Calculated properties

Pd6Cu5Al [Cmmm]
functional: r2SCAN
interband ε2 (0.5 eV): 25
interband ε2 (0.75 eV): 22
interband ε2 (1 eV): 33
interband ε2 (1.25 eV): 33
interband ε2 (1.5 eV): 30
interband ε2 (2 eV): 18

Dy3Cu4Sn4 [Immm]
functional: r2SCAN
permittivity at 633 nm (ε1): 5.2
permittivity at 633 nm (ε2): 17

Ca5GeSb2 [Pnma]
functional: r2SCAN+rVV10
field gradient Vzz (Ge): 8.54 ×10²¹ V/m²
field gradient's asymmetry (Ge): 0.77
quadrupole coupling size (Ge): 40.5 MHz
highest NQR line (Ge): 6.41 MHz
field gradient Vzz (Sb): 4.77 ×10²¹ V/m²
field gradient's asymmetry (Sb): 0.68

Y3IrAl3Si2 [P-62m]
functional: r2SCAN
remark: metallic, and in good metals electrons carry most of the heat
bulk over shear modulus: 1.35
longitudinal sound speed: 6.09 km/s
transverse sound speed: 3.72 km/s
mean sound speed: 4.11 km/s
Debye temperature: 456 K
minimum lattice thermal conductivity: 1.0 W/(m K)

YSc3 [Pmmn]
functional: r2SCAN
nearest neighbours (Sc–Sc): 3.29 Å
nearest neighbours (Y–Sc): 3.37 Å

Ba2AuSn [P4/mmm]
functional: r2SCAN
states at the Fermi level: 0.58 per eV per atom

Cs3CeF6 [Fm-3m]
functional: r2SCAN+U
electron density of states mass: 0.42 m_e
effective density of conduction states at 300 K: 6.9e+18 per cm³
distance to the next conduction band of its spin: 0.72 eV
distance to the conduction bottom of the other spin: 0.02 eV
hole density of states mass: 28 m_e
effective density of valence states at 300 K: 3.6e+21 per cm³

Na3BaSr2BiSb2 [Amm2]
functional: r2SCAN+rVV10 shifted to the HSE06 gap
computed onset above band gap: 0.26 eV
onset of direct absorption at 10 per μm: 2.05 eV
direct absorption at 589 nm: 11 per μm
efficiency of an ideal solar cell 0.5 μm thick by direct absorption: 27.2 %

Zr3Zn4Sn2 [C2/m]
functional: r2SCAN
plasma frequency: 2.40 eV
rms Fermi velocity: 4.75 ×10⁵ m/s
resistivity times mean free path: 42.4 ×10⁻¹⁶ Ω m²
lowest plasma frequency: 1.79 eV
highest plasma frequency: 3.00 eV
resistivity times mean free path along best axis: 29.3 ×10⁻¹⁶ Ω m²

Y2Mg3Zn2 [C2/m]
functional: r2SCAN
permittivity at 633 nm (ε1): -8.2
permittivity at 633 nm (ε2): 12

LaZr4S8 [R-3m]
functional: r2SCAN
plasma frequency: 3.09 eV
rms Fermi velocity: 5.52 ×10⁵ m/s
resistivity times mean free path: 28.6 ×10⁻¹⁶ Ω m²
lowest plasma frequency: 1.14 eV
highest plasma frequency: 3.70 eV
resistivity times mean free path along best axis: 20.0 ×10⁻¹⁶ Ω m²

MnAu5Zn4 [P4/mmm]
functional: r2SCAN
shear modulus: 24.2 GPa
Young's modulus: 68.4 GPa
Poisson ratio: 0.41
density: 13.7 g/cm³
hydrostatic bulk modulus: 132 GPa
universal anisotropy index: 8.6